Q: What does DFT (PBEsol) give for O-deficient, Al-doped monoclinic HfO2 (P21/c), 6.25% of cation sites holding Al and 1.56% of O sites empty for charge neutrality (σ = 0, single SQS configuration, Hf30Al2O63)?
A: The mean static dielectric constant at fixed strain is 17.8, the minimum principal value of the static relative permittivity tensor at fixed strain is 15.0, the median principal value of the static relative permittivity tensor, constant strain is 18.4 and the largest principal static dielectric constant at fixed strain is 20.2.

Q: What does PBEsol ΔSCF on r²SCAN geometries give for Ge on Si's site next to Te on Si's site in diamond cubic Si [Fd-3m] (charge +2, atom: Si with 3 Si at 2.34 to 2.35 Å and 1 Te at 2.62 Å, 2.6 Å from the defect) (remark: such values missed their lab check; one k-point can split like atoms by about 0.3 eV; the frozen core may make Si's shifts 10 to 20% too large; less sure, as charge may have moved towards the hole)?
A: The change in silicon 2p binding energy from its perfect-crystal value is 1.16 eV.